Simulation summary

monoclinic PdPtNi₂Ge₂Si₂ in Pm, monoclinic by GGA-PBEsol => mean distance from Pd to its 9 nearest neighbours 2.572 Å, mean distance from Pt to its 9 nearest neighbours 2.577 Å
triclinic La₉Pd₄Pt₂ in P1, triclinic by r²SCAN => mean distance from Pd to its 9 nearest neighbours 3.154 Å